compound	symmetry	theory	ΔEf [eV/atom]	experiment
Y₃ZrIn₄	Im3̄m	DFT (PBE)	-0.39	-
NaAsSe2	Cc	rev-vdW-DF2	-0.54	-
beta-silicon carbide	-	DFT (PBE)	-0.20	formation enthalpy -0.325 eV/atom (3C, 298 K)
KLiBe2F6	C2/c	DFT (r2SCAN)	-3.37	-
Co₃Mn₂O₆(OH)₄	Cm	r2SCAN+rVV10	-1.49	-
UTaCN	Pnma	DFT (r2SCAN)	-1.10	-
AgFeF₃	Cmcm	r2SCAN+U	-1.99	-
CsCrBr3	Cmcm	r2SCAN+rVV10	-1.46	-